Calculated properties

We ran G0W0@ωB97X-D3(BJ)//ωB97X-D3(BJ) on gaseous CoCp(CO)(NH3) (name: ammine(carbonyl)(cyclopentadienyl)cobalt) (remark: not checked against measurements; a ground state's spin is unsure) and found that its binding energy of the occupied level numbered 19 from the HOMO, degenerate sets counted once is 15.0 eV, its binding energy of the occupied level numbered 20 from the HOMO, degenerate sets counted once is 17.0 eV, its binding energy of the occupied level numbered 21 from the HOMO, degenerate sets counted once is 17.4 eV, its binding energy of the occupied level numbered 22 from the HOMO, degenerate sets counted once is 17.6 eV, its binding energy of the occupied level numbered 23 from the HOMO, degenerate sets counted once is 18.2 eV and its binding energy of the occupied level numbered 24 from the HOMO, degenerate sets counted once is 21.8 eV. When the gas-phase proton-transfer reaction SiHCl₂NH₂ + NH₃ → SiHCl(NH₂)₂ + HCl is calculated with transition-state theory with Eckart tunneling on ωB97M-V//ωB97X-D3(BJ) (remark: this method missed its lab check on rates), the decadic logarithm of the fraction of reactive collisions in the infinite-pressure limit at 100 °C is -8.1, the decadic logarithm of the fraction of reactive collisions in the infinite-pressure limit at 200 °C is -7.5, the decadic logarithm of the fraction of reactive collisions in the infinite-pressure limit at 300 °C is -7.1 and the decadic logarithm of the fraction of reactive collisions in the infinite-pressure limit at 400 °C is -6.7. When a bilayer of BiTeBr (Te-Bi-Br from the bottom) sliding from AbC AcB to AbC BaC stacking (atomic planes listed from the bottom, A/B/C for anions and a/b/c for cations) is calculated with optB86b-vdW (remark: not checked against measurements; sensitive to the choice of valence shells), the interlayer binding energy density in AbC BaC stacking is 17.12 meV/Å^2, the ΔE_slide out of the AbC BaC stacking configuration is 22.58 meV per unit cell, the area-normalised sliding barrier from the AbC BaC stacking is 1.433 meV/Å^2, the ΔE_slide out of the AbC AcB stacking configuration is 18.57 meV per unit cell and the maximum lateral shear stress between the layers, starting from AbC BaC stacking is 293 MPa. We ran r²SCAN+rVV10 on the band of the twist of NH2 bonded to Hf and Si (mixed with the wag of NH2 bonded to Hf and Si; one mode per cell) at the reacting site after the step N-H* + HfI4 → N-HfI3* + HI on β-Si3N4(0001) with 6.0 NH2 and 6.0 NH per nm² (1.5 nm² cell) (remark: the product may have lower forms) and found that its relative contribution of the named vibration to the band is 61 %. When a C atom (in C4H10O2Sb; bonded to 2 H, O and C; one of 2 alike) of the adsorbed product of the step Si-H* + Sb(OEt)3 → Si-Sb(OEt)2* + EtOH on (2×1)-reconstructed Si(100) surface with each dimer atom capped by one H (adsorbed at a surface density of 0.85 × 10¹⁴ per cm²) is calculated with r²SCAN ΔSCF on r²SCAN+rVV10 geometries (remark: its lab check passed, but had no case like this; the product may have lower forms; less sure, as electrons probably drifted into a level that the hole pulls down), the C 1s binding energy (referenced to the vacuum level of the adsorbate-free surface, calibrated to one measured line) is 290.53 eV. We ran harmonic transition-state theory on rev-vdW-DF2 on the reaction Ru(chd)(CO)3* → Ru(chd)(CO)2* + CO* on Ru(10-11) (chd: 1,3-cyclohexadiene) (remark: this method missed its lab check on barriers; no saddle, as the path falls straight to the products) and found that its base-10 logarithm of the forward reaction rate constant in s⁻¹ at 200 °C is 10.9, its base-10 logarithm of the forward reaction rate constant in s⁻¹ at 300 °C is 11.3, its base-10 logarithm of the forward reaction rate constant in s⁻¹ at 400 °C is 11.5, its common logarithm of the rate constant of the back reaction in s⁻¹ per site, at 300 °C and unit coverages is 6.5 and its log10 of the reactive sticking probability at 300 °C is 0.0. We ran transition-state theory on HSE06-D3(BJ)//r²SCAN+rVV10 on the reaction O-H* + InMe3 → O-InMe2* + CH4 (first ligand exchange) on hydroxylated α-Al₂O₃(0001), with 5.1 terminal OH and 5.1 bridging OH per nm² (1.37 nm² surface cell) (remark: r2SCAN+rVV10 missed its lab check on barriers) and found that its log10 of the number of barrier crossings per second per free site from the gas at 1 Torr and 100 °C is 4.2, its log10 of the number of barrier crossings per second per free site from the gas at 1 Torr and 200 °C is 3.2, its log10 of the number of barrier crossings per second per free site from the gas at 1 Torr and 300 °C is 2.6, its log10 of the number of barrier crossings per second per free site from the gas at 1 Torr and 400 °C is 2.2, its log10(k/s⁻¹) from the adsorbed state at 100 °C is 5.7 and its log10(k/s⁻¹) from the adsorbed state at 200 °C is 7.2. When Mg on Hf's site next to Ta on Hf's site in HfZrO4 in Pc (polar orthorhombic phase, Hf and Zr in alternate (001) planes, charge 0, spin 1/2, about C1 symmetry, nucleus: O with 1 Mg at 2.10 Å, 1 Hf at 2.27 Å and 1 Zr at 2.28 Å, with the most spin) is calculated with HSE, the ¹⁷O HFC principal value Aii (lowest in magnitude) is 79.7 MHz, the intermediate-magnitude principal value of the ¹⁷O hyperfine tensor is 81.1 MHz, the oxygen-17 hyperfine interaction tensor eigenvalue farthest from zero is -304 MHz and the core-polarization contribution to the ¹⁷O isotropic hyperfine coupling constant is 109 MHz.